Relaxed structures from a DFT study of the gas-phase insertion Si(CH3)3(N(CH3)2) + GeH2 → CH3GeH2Si(CH3)2N(CH3)CH3

They can include metastable forms and fragments. Learned potentials proposed many of the starting structures.

A free molecule (5 C, 1 Ge, 17 H, 1 N and 1 Si atoms, singlet), relaxed in ωB97X-D3(BJ):
25
pbc="F F F"
C -0.543 -2.82 -0.413
H 0.103 -2.861 0.477
H -0.49 -3.79 -0.927
H -1.579 -2.66 -0.077
Ge 0.027 -1.356 -1.589
H -0.805 -1.422 -2.892
H 1.494 -1.621 -2.005
Si -0.203 0.733 -0.478
C 0.604 2.074 -1.503
H 0.118 2.129 -2.491
H 0.5 3.055 -1.011
H 1.674 1.885 -1.673
C -2.025 1.101 -0.272
H -2.575 0.269 0.193
H -2.472 1.279 -1.264
H -2.182 2.006 0.339
N 0.549 0.659 1.086
C -0.166 0.138 2.235
H 0.254 0.553 3.169
H -1.227 0.424 2.196
H -0.113 -0.968 2.312
C 1.969 0.356 1.136
H 2.486 0.771 0.258
H 2.431 0.802 2.035
H 2.171 -0.735 1.162

The reactants' complex (5 C, 1 Ge, 17 H, 1 N and 1 Si atoms, singlet), relaxed in ωB97X-D3(BJ):
25
pbc="F F F"
C 1.871 -0.413 0.712
H 2.406 0.436 0.268
H 2.526 -1.295 0.664
H 1.647 -0.19 1.77
N 0.638 -0.684 -0.054
C 0.024 -1.938 0.422
H -0.168 -1.899 1.508
H -0.922 -2.114 -0.107
H 0.699 -2.777 0.199
Si -0.52 0.707 0.012
C -1.304 0.716 1.711
H -1.913 1.628 1.82
H -1.971 -0.147 1.866
H -0.556 0.723 2.518
C 0.43 2.285 -0.254
H 1.087 2.528 0.595
H 1.036 2.23 -1.17
H -0.288 3.114 -0.367
C -1.83 0.471 -1.285
H -2.314 -0.514 -1.221
H -2.608 1.239 -1.142
H -1.416 0.582 -2.298
Ge 1.257 -0.843 -2.104
H 2.182 -2.061 -1.654
H 0.008 -1.781 -2.41
